Calculated properties

At the r²SCAN level, Al impurity at the Σ7 (321)[1̄11] symmetric tilt grain boundary of face-centered cubic Ir (substituting on the most open Ir site, one solute atom per 0.83 nm²) (remark: this method missed its lab check) shows a segregation energy relative to a substitutional site in bulk Ir (negative = favorable segregation) of -0.08 eV.
According to harmonic transition-state theory on optB88-vdW//rev-vdW-DF2, the reaction cyclo[C(CH2CH3)(SiCl3)CHCHCHCH]* → cyclo[C(CH2CH3)(SiCl2)CHCHCHCH]* + Cl* on Ni/Si-terminated NiSi(010) (axes b < a < c) (remark: the same calculation in rev-vdW-DF2 missed its lab check on barriers) has a log10 of the rate constant of the forward reaction in s⁻¹ at 200 °C of -1.1, a log10 of the rate constant of the forward reaction in s⁻¹ at 300 °C of 1.4, a log10 of the rate constant of the forward reaction in s⁻¹ at 400 °C of 3.2, a log10 of the backward rate constant in site⁻¹ s⁻¹ at 300 °C and unit coverages of -9.2 and a log10 of the reactive sticking coefficient at 300 °C of -0.6.
At the HSE06 ΔSCF level, a Ge atom (bonded to 4 Si at 2.39 to 2.53 Å; 2.3 Å from the defect's centre; 0.5 Å into the Si0.75Ge0.25 from the interface) at a Ge vacancy (charge 0; 2.1 Å into the Si0.75Ge0.25 from the interface) in a stack of SiO2 on Si0.75Ge0.25(001) strained to Si (remark: atoms' shifts narrowly missed their lab check; one small model of the interface; the alloy is an ordered stand-in) shows a Ge 2p core-level shift (CLS) from the mean binding energy inside the Si₀.₇₅Ge₀.₂₅ in the absence of the defect of -0.06 eV.
At the GGA-PBEsol level, the band of the C-H stretch of CH bonded to three C (16 modes per cell) on diamond(100)-(2×1), with one H on each dimer atom (1.0 nm² cell) shows a mean internuclear distance r of the bonds taking part in the stretch of 1.106 Å.